DFT results

PBEsol ΔSCF on r2SCAN+rVV10 geometries predicts that an N atom (in C8H25MoN4; bonded to 2 C and Mo; one of 3 alike) of reacted Mo(NMe2)4 (turned into C8H25MoN4 (with H from the slab, on O)) on amorphous SiO2 with 4.1 OH groups/nm² (θ = 0.69 nm⁻²) (remark: not checked against measurements; one small patch, and a learned potential made the glass; the surface is metastable, as it has a lower form; other products may be lower) has a core-level N 1s binding-energy shift (relative to N bonded to 2 C and Mo in gaseous Mo(NMe2)4) of -0.12 eV.
r2SCAN ΔSCF on r2SCAN+rVV10 geometries predicts that an N atom (bonded to 2 C and Hf, and to Ti of the surface; N-C 1.46 Å, N-Hf 2.10 Å, N-surface Ti 2.39 Å) of intact adsorbed Hf(NMe2)4 on clean TiN(100) slab (θ = 0.86 nm⁻²) (remark: not checked against measurements; the hole is probably overscreened in this small cell) has a binding-energy shift ΔE_B of the N 1s level from that of N bound to 2 C and Hf in gaseous Hf[N(CH3)2]4 after addition of the adsorbate-free surface's work function φ of -0.71 eV and a final-state (screening) part of the N 1s shift (relative to N bonded to 2 C and Hf in gaseous Hf(NMe2)4, after adding the adsorbate-free surface's work function) of -1.98 eV.